Computed values

single Al adatom at a triangular-microfacet step edge (B step) on the (0001) face of Zn by r2SCAN+rVV10 (remark: this method missed its lab check on barriers; the adatom is metastable, as it's lower once it enters or rearranges the surface) -> step-edge diffusion barrier (hopping along the step's foot) 0.207 eV, activation energy for step descent via the exchange mechanism, starting at the upper edge 0.001 eV
isolated Mn adatom at the A step of stepped Ti(0001) (square microfacet) by r2SCAN+rVV10 (remark: this method missed its lab check on barriers; the adatom is metastable, as it's lower once it enters or rearranges the surface; it may sink or react before it hops; functionals disagree on its spin) -> step-edge diffusion barrier (hopping along the step's foot) 0.349 eV, downhill hopping barrier across the step, from the upper edge 1.023 eV, activation energy for step descent via the exchange mechanism, starting at the upper edge 0.304 eV
a single Hf adatom at a B step (with a triangular microfacet) of Ru(0001) by r2SCAN+rVV10 (remark: this method missed its lab check on barriers; the slab's magnetism may be an artefact) -> step-edge diffusion barrier (hopping along the step's foot) 0.390 eV, additional step-edge barrier for hopping down, taken as descent saddle energy minus terrace saddle energy 0.978 eV